Calculated properties

Crystal	Case	Method	Remark	Electronic energy of the transition state for step 1 of 2 on the singlet pathway relative to the separated reactants [kJ/mol]	Electronic energy of the transition state for step 2 of 2 on the singlet pathway relative to the separated reactants [kJ/mol]
gas-phase reaction HfCpCl3 + Si(OH)3(Si(OH)3) → Hf(Si(OH)3)Cl3 + Si(OH)3(cyclo[CHCHCHCHCH])	second reactant: a molecular model of an oxygen vacancy, which is an Si-Si bond; surface modeled: silica	PW6B95-D3(BJ) on a saddle from the learned potential OrbMol-v2	not checked against measurements; DFT didn't confirm this saddle	145.5	140.7